r2SCAN+D3(BJ) run on AlGa3Ge4Se4 in Pm finished: enthalpy of formation = -0.48 eV atom⁻¹